transition-state theory on r2SCAN+rVV10 predicts that the reaction O-H* + HfCp(NMe2)3 → O-Hf(C5H5)(NMe2)2* + HNMe2 (HfCp(NMe2)3 = (cyclopentadienyl)tris(dimethylamido)hafnium) at a full inhibitor layer of butyltrihydroxysilane (bound by Si(nBu)(OH)3 + H* → SiC4H11O2* + H2O; 2.8 per nm²), less one molecule per cell, on OH-terminated amorphous SiO2 (4.1 OH nm⁻²) (10 Pa gas pressure, 1.45 nm² cell) (remark: not checked against measurements; one patch of a glass that a learned potential made; the slab has a lower form; with estimated vibrations) has a log10 of the net rate per site in s⁻¹, ignoring competing reactions (150 °C) of 4.1, a log10 of the net rate per site in s⁻¹, ignoring competing reactions (250 °C) of 3.8 and a log10 of the net rate per site in s⁻¹, ignoring competing reactions (350 °C) of 2.6.